At the HSE06 with spin-orbit coupling level, GaBa4LiSb4 [P21, monoclinic] shows a HSE06 direct–fundamental gap difference including SOC of 0.00 eV and a SOC-induced band gap narrowing (HSE06) of 0.17 eV.